First-principles data

[r2SCAN on r2SCAN+rVV10 geometries] HfS2 (P-3m1) with 2.08% of the S sites occupied by As (6.2×10²⁰ cm⁻³), bulk layered crystal, periodic array of neutral dopants, at the undoped r2SCAN+rVV10 lattice, no spin-orbit coupling (remark: not checked against measurements; the valence band edge is ill-defined): calculated mean energy of the lowest minority-spin As p level in the gap (above the valence band edge) = 0.050 eV, calculated bottom of the lowest minority-spin As p level in the gap (above the valence band edge) = -0.03 eV, calculated top of the lowest minority-spin As p level in the gap (above the valence band edge) = 0.14 eV, filling of the lowest minority-spin As p level in the gap = 100 %, share on As of the lowest minority-spin As p level in the gap = 28 %